According to PET-OMAD-S (machine-learned potential), Hf2TeSe [Imma] (remark: doubtful: it includes the strain energy of another functional's geometry) has an alloy formation enthalpy from the P4/nmm parent compounds HfTe and HfSe of 0.230 meV atom⁻¹.